Relaxed structures from a DFT study of HNMe2 adsorbed on Si(111), with one OH on each top Si atom

They can include metastable forms and reference structures, such as a clean host or a free molecule. Learned potentials proposed many of the starting structures, and made any amorphous part.

A slab (C2H25NO9Si54), relaxed in r2SCAN+rVV10 with the first 27 atoms held:
91
Lattice="11.531 0 0 -5.7655 9.9862 0 0 0 32" pbc="T T F"
H 1.922 1.11 5
H 5.765 1.11 5
H 9.609 1.11 5
H 0 4.439 5
H 3.844 4.439 5
H 7.687 4.439 5
H -1.922 7.768 5
H 1.922 7.768 5
H 5.765 7.768 5
Si 1.922 1.11 6.495
Si 5.766 1.11 6.495
Si 9.609 1.11 6.495
Si 0 4.438 6.495
Si 3.844 4.438 6.495
Si 7.687 4.438 6.495
Si -1.922 7.767 6.495
Si 1.922 7.767 6.495
Si 5.766 7.767 6.495
Si 0 0 7.28
Si 3.844 0 7.28
Si 7.687 0 7.28
Si -1.922 3.329 7.28
Si 1.922 3.329 7.28
Si 5.766 3.329 7.28
Si -3.844 6.657 7.28
Si 0 6.657 7.28
Si 3.844 6.657 7.28
Si 0.011 0.009 9.629
Si 7.679 0.01 9.629
Si 1.912 3.341 9.627
Si 5.778 3.34 9.627
Si 9.611 3.321 9.626
Si 3.845 6.646 9.632
Si 0.019 6.66 9.634
Si 7.671 6.66 9.635
Si -1.92 9.964 9.618
Si 3.845 2.209 10.319
Si 0.001 2.224 10.436
Si 7.69 2.224 10.437
Si -1.919 5.551 10.361
Si -3.843 8.876 10.437
Si 0.003 8.876 10.438
Si 3.846 8.879 10.362
Si 1.932 5.548 10.463
Si 5.759 5.548 10.464
Si 3.845 2.166 12.626
Si -1.918 5.515 12.689
Si 3.845 8.854 12.691
Si 0.007 2.201 12.803
Si 7.684 2.202 12.804
Si 1.949 5.509 12.843
Si 5.745 5.509 12.844
Si -3.844 8.851 12.805
Si 0.007 8.853 12.807
Si 1.963 1.103 13.532
Si 5.728 1.105 13.531
Si 9.612 1.054 13.529
Si -1.918 7.696 13.529
Si 1.957 7.756 13.548
Si 5.737 7.757 13.545
Si 3.847 4.288 13.58
Si -0.022 4.432 13.553
Si 7.718 4.433 13.553
O 9.613 0.81 15.194
O 2.094 1.145 15.194
O 5.595 1.152 15.193
O 3.847 3.88 15.179
O -0.137 4.429 15.222
O 7.836 4.435 15.222
O -1.918 7.432 15.194
O 2.057 7.803 15.223
O 5.642 7.809 15.22
H 2.464 1.978 15.518
H 5.215 1.984 15.511
H -0.446 5.266 15.588
H 8.181 5.262 15.58
H 2.185 8.694 15.572
H 5.523 8.702 15.567
H 9.617 1.617 15.722
H -1.918 8.231 15.733
H 3.855 4.684 15.873
H 3.886 6.67 16.323
N 3.878 5.81 16.865
H 5.962 5.793 16.975
H 1.8 5.873 17.041
C 5.109 5.708 17.645
C 2.67 5.748 17.682
H 5.141 4.731 18.132
H 2.615 4.769 18.163
H 5.178 6.484 18.417
H 2.654 6.519 18.463

A slab (C2H25NO9Si54), relaxed in r2SCAN+rVV10 with the first 27 atoms held:
91
Lattice="11.531 0 0 -5.7655 9.9862 0 0 0 32" pbc="T T F"
H 1.922 1.11 5
H 5.765 1.11 5
H 9.609 1.11 5
H 0 4.439 5
H 3.844 4.439 5
H 7.687 4.439 5
H -1.922 7.768 5
H 1.922 7.768 5
H 5.765 7.768 5
Si 1.922 1.11 6.495
Si 5.766 1.11 6.495
Si 9.609 1.11 6.495
Si 0 4.438 6.495
Si 3.844 4.438 6.495
Si 7.687 4.438 6.495
Si -1.922 7.767 6.495
Si 1.922 7.767 6.495
Si 5.766 7.767 6.495
Si 0 0 7.28
Si 3.844 0 7.28
Si 7.687 0 7.28
Si -1.922 3.329 7.28
Si 1.922 3.329 7.28
Si 5.766 3.329 7.28
Si -3.844 6.657 7.28
Si 0 6.657 7.28
Si 3.844 6.657 7.28
Si 3.857 0.01 9.628
Si 11.521 0.012 9.623
Si -1.902 3.332 9.634
Si 1.923 3.319 9.634
Si 5.752 3.33 9.634
Si 7.686 6.639 9.615
Si -0.007 6.669 9.633
Si 3.846 6.662 9.628
Si 1.92 9.981 9.627
Si -3.844 8.869 10.32
Si 7.693 2.224 10.368
Si 1.918 5.547 10.383
Si 5.763 5.549 10.425
Si -1.922 5.551 10.43
Si 0.003 8.883 10.448
Si 3.844 8.88 10.42
Si 0.011 2.217 10.461
Si 3.837 2.219 10.461
Si -3.844 8.835 12.628
Si 7.707 2.195 12.699
Si 1.909 5.521 12.722
Si 0.033 2.178 12.84
Si 3.829 2.185 12.839
Si -1.928 5.535 12.794
Si 5.759 5.528 12.787
Si 0.002 8.867 12.821
Si 3.853 8.853 12.779
Si 9.602 1.086 13.545
Si 0.001 4.42 13.549
Si 3.819 4.431 13.545
Si 7.68 4.383 13.526
Si 1.935 7.716 13.537
Si -1.962 7.771 13.53
Si 5.805 7.761 13.521
Si 1.937 0.97 13.593
Si 5.807 1.122 13.553
O 1.962 0.56 15.189
O 9.514 1.012 15.214
O 5.922 1.181 15.225
O 7.648 4.154 15.191
O 0.012 4.427 15.225
O 3.768 4.478 15.225
O 1.989 7.501 15.202
O -2.11 7.814 15.192
O 5.921 7.787 15.186
H 6.427 1.94 15.54
H -2.546 8.624 15.496
H 6.247 8.631 15.528
H 0.025 5.308 15.616
H 3.521 5.342 15.579
H 9.566 1.867 15.656
H 7.573 4.963 15.711
H 2.099 8.31 15.713
H 2.371 1.248 15.898
H 3.546 2.811 16.444
N 2.974 2.127 16.936
H 1.35 3.442 16.931
H 4.593 0.839 17.236
C 1.905 2.83 17.641
C 3.799 1.305 17.819
H 1.221 2.097 18.073
H 3.177 0.523 18.261
H 2.289 3.463 18.45
H 4.243 1.889 18.634

A slab (C2H25NO9Si54), relaxed in r2SCAN+rVV10 with the first 27 atoms held:
91
Lattice="11.531 0 0 -5.7655 9.9862 0 0 0 32" pbc="T T F"
H 1.922 1.11 5
H 5.765 1.11 5
H 9.609 1.11 5
H 0 4.439 5
H 3.844 4.439 5
H 7.687 4.439 5
H -1.922 7.768 5
H 1.922 7.768 5
H 5.765 7.768 5
Si 1.922 1.11 6.495
Si 5.766 1.11 6.495
Si 9.609 1.11 6.495
Si 0 4.438 6.495
Si 3.844 4.438 6.495
Si 7.687 4.438 6.495
Si -1.922 7.767 6.495
Si 1.922 7.767 6.495
Si 5.766 7.767 6.495
Si 0 0 7.28
Si 3.844 0 7.28
Si 7.687 0 7.28
Si -1.922 3.329 7.28
Si 1.922 3.329 7.28
Si 5.766 3.329 7.28
Si -3.844 6.657 7.28
Si 0 6.657 7.28
Si 3.844 6.657 7.28
Si 3.861 0.002 9.635
Si 11.514 0.003 9.634
Si -1.911 3.339 9.629
Si 1.922 3.307 9.618
Si 5.757 3.338 9.629
Si 7.688 6.65 9.626
Si -0.011 6.67 9.628
Si 3.855 6.669 9.626
Si 1.921 9.975 9.632
Si 1.922 5.538 10.32
Si 0 2.219 10.437
Si 3.846 2.219 10.436
Si 7.689 2.221 10.362
Si -1.922 5.553 10.438
Si 5.767 5.553 10.434
Si -3.844 8.88 10.361
Si 0.009 8.877 10.467
Si 3.836 8.876 10.46
Si 1.921 5.496 12.627
Si 7.689 2.197 12.691
Si -3.847 8.845 12.689
Si -0.003 2.196 12.805
Si 3.846 2.196 12.804
Si -1.917 5.532 12.806
Si 5.76 5.529 12.799
Si 0.024 8.839 12.849
Si 3.82 8.838 12.839
Si 1.923 1.04 13.529
Si 5.798 1.103 13.547
Si 9.579 1.097 13.545
Si 0.039 4.433 13.533
Si 3.804 4.433 13.53
Si 7.687 4.383 13.529
Si 1.925 7.619 13.582
Si -1.952 7.764 13.554
Si 5.789 7.758 13.551
O 1.927 0.778 15.193
O 9.487 1.135 15.22
O 5.896 1.169 15.223
O 7.678 4.141 15.193
O 0.173 4.475 15.194
O 3.676 4.473 15.192
O 1.932 7.212 15.181
O 5.899 7.744 15.22
O -2.077 7.771 15.223
H 0.557 5.303 15.516
H 3.314 5.31 15.518
H 9.377 2.025 15.578
H 6.024 2.064 15.559
H -2.458 8.585 15.573
H 6.158 8.592 15.598
H 1.948 1.577 15.731
H 7.671 4.948 15.72
H 1.905 8.016 15.873
H 7.545 0.016 16.322
H -0.261 9 16.915
N 1.821 9.144 16.866
H 3.886 9.324 17.101
C 0.575 8.978 17.61
C 3.007 9.146 17.717
H 0.586 8.008 18.112
H 3.104 8.171 18.198
H 0.435 9.759 18.367
H 2.957 9.914 18.499
